Calculated properties

Within transition-state theory on rev-vdW-DF2//r²SCAN+rVV10, the reaction C4H9S* → C4H9* + S* at a full inhibitor layer of butanethiol (bound by BuSH → C4H9S* + ½ H2; 6.1 per nm²) on clean copper (111) surface (A = 1.48 nm² per cell) (remark: r2SCAN+rVV10 missed its lab check on layers' densities and losses) is found to have a log10 of the rate constant of the forward reaction in s⁻¹ (250 °C) of -0.5.